Calculated properties

c-diindium trioxide, iridium at the indium position, S6-symmetric In site, charge +1, 1 unpaired electron, free-carrier scattering excluded, 1×10²⁰ defects cm⁻³, 300 K, RTA | HSE06 (partly with r2SCAN force constants) + T-matrix and Boltzmann transport (remark: the same calculation in r2SCAN missed its lab check on dopants that give free carriers; the defect's scattering is probably a little low; leaves out scattering by the defect's spin or reorientation) | phonon frequency at 50% cumulative lattice thermal conductivity: 1.5 THz | phonon mean-free-path threshold below which 50% of heat conduction occurs: 120 nm
splitting of surface-bound Si3H8 into adsorbed SiH3SiHSiH3 and one hydrogen adatom on the silicon-terminated (110) face of Mo3Si precovered with 8.9 chlorine atoms per square nanometer, surface cell area 1.35 nm² | RPBE//rev-vdW-DF2 (remark: the saddle has no imaginary mode on a rigid slab; the layer rearranges into a higher form than its reference, and a lower one may exist; the barrier may be too low, as DFT didn't follow the whole path; the saddle is mainly another motion than the bond's breaking) | TS energy vs. gas-phase reactant: 3.92 eV
Al(N(CH3)2)3 adsorbed on Al-terminated Ni2Al3(10-11) | optB88-vdW//rev-vdW-DF2 (remark: the same calculation in rev-vdW-DF2 missed its lab check) | energy of adsorption (negative = exothermic): -3.27 eV | E_f (vs. Al(s), CH4(g), NH3(g), H2(g)): 1.36 eV
NO* on PF3-precovered Ru(0001), 2.9 PF3 nm⁻², surface cell area 1.02 nm² | rev-vdW-DF2 | smallest bond length between N of the adsorbate and Ru of the surface: 2.03 Å | N-O bond length of the adsorbed species: 1.22 Å